At the r²SCAN level, Hf2SbAsBi2 in P4mm, no. 99 shows a volume of 25.0 Å³ per atom.
At the r²SCAN level, NaCaInF6 in P3, no. 143 (remark: doubtful) shows a hole mass (harmonic mean over directions) of 6.139 m_e.
According to HSE06, Ti3Os in Immm, no. 71 has a formation energy of -0.48 eV per atom.
At the GFN1-xTB (tight binding) level, CGe9Si2 in P3m1, no. 156 shows a calculated band gap of 0.00 eV.
At the PET-MAD-S 1.6 (machine-learned potential) level, CaMgSe2 in R-3m, no. 166 shows a lowest optical phonon at the zone centre (negative if imaginary) of 120.1 cm⁻¹, a mean lattice thermal conductivity at 300 K of 6.427 W/(m K), a lattice thermal conductivity across the c axis at 300 K of 5.946 W/(m K), a lattice thermal conductivity along the c axis at 300 K of 7.388 W/(m K) and a mean lattice thermal conductivity at 300 K with a single isotope of each element of 6.728 W/(m K).
According to HSE06+D3(BJ), Hf2TiSeS5 in P1, no. 1 has an energy of mixing from Hf2TiSe6 and Hf2TiS6 in the R-3 structure of 1.354 meV/atom.
At the PBEsol level, MoPt4 in I4/m (+1% biaxial strain in the (001) plane, other dimensions held) shows a density of states within about 0.2 eV of the Fermi level of 0.930 states/eV per atom, an energy relative to the unstrained cell of 5.955 meV/atom and a mean in-plane stress, positive in tension of 6.162 GPa.
At the r²SCAN level, TiV2Si2C5 in P3m1, no. 156 shows a formation energy of -0.16 eV per atom.